Within DFT-LDA, BaPbCa₂SbBiS (space group I4mm) (remark: doubtful: the cell and its end members may not have kept one structure) is found to have an energy of mixing from Ba2Ca2SbBiS and Pb2Ca2SbBiS in the I4mm structure of -13.69 meV/atom.